Computed values

According to r²SCAN with spin–orbit coupling, monoclinic FeCo4 in C2/m, monoclinic has a magnetic anisotropy constant K of 0.078 MJ/m³, a MAE of 0.0054 meV per magnetic atom, an anisotropy field B_a of 0.089 T, a hardness parameter κ of 0.14, an upper bound on (BH)_max of 150 kJ/m³ and a net spin magnetization of 2.20 T. As measured, Fe0.2Co0.8 (alloy) has a saturation moment per atom of 1.95 μB.
At the r2SCAN level, cubic MnAgAu2 in Fm-3m, cubic shows a d_NN(Ag–Au) of 2.81 Å and a d_NN(Mn–Au) of 2.81 Å.
According to r2SCAN, cubic In2Sn in Fm-3m, cubic has a real part of the dielectric constant at a wavelength of 633 nm of -11 and an imaginary part of the dielectric constant at a wavelength of 633 nm of 17.
According to r²SCAN+rVV10, monoclinic Ba3BiAs in P21/c, monoclinic has an EFG V_zz (Bi) of -8.43 ×10²¹ V/m², a quadrupole asymmetry parameter for bismuth of 0.64, a modulus of the bismuth nuclear quadrupole coupling e²Qq/h of 86.0 MHz, a highest zero-field quadrupole resonance frequency of the Bi nuclei of 13.9 MHz, an EFG V_zz (As) of 5.03 ×10²¹ V/m² and a quadrupole asymmetry parameter for arsenic of 0.67.
At the r2SCAN level, tetragonal TaNb4C4 in I4/m, tetragonal shows an elastic modulus c11 of 521 GPa, an elastic modulus c12 of 162 GPa, an elastic modulus c13 of 108 GPa, an elastic modulus c33 of 564 GPa, an elastic modulus c44 of 136 GPa and an elastic modulus c66 of 174 GPa.
According to r2SCAN, monoclinic CsRbRu2O8 in C2/m, monoclinic has a d_NN(Ru–O) of 1.72 Å, a d_NN(Rb–O) of 2.83 Å and a d_NN(Cs–O) of 3.37 Å.
According to r2SCAN, tetragonal HfNiIrZn in I-4m2, tetragonal has a real part of the dielectric constant at a wavelength of 633 nm of -1.9 and an imaginary part of the dielectric constant at a wavelength of 633 nm of 21.
According to r2SCAN, orthorhombic Y3AmV4O16 in C222, orthorhombic has a volume of 13.5 Å3/atom.